Computed values

DD-PBE0 on HSE06 geometries gives Mn on Ga's site next to a vacancy of N in wurtzite GaN (P63mc) (charge +3, spin 2, about Cs symmetry, nucleus: Ga with 4 N at 1.92 to 1.95 Å, 3.26 Å from the atom with the most spin, mean of 2 alike) an e²qQ/h for ⁶⁹Ga of -9.60 MHz and a local spin population from Voronoi analysis of 0.014 electrons.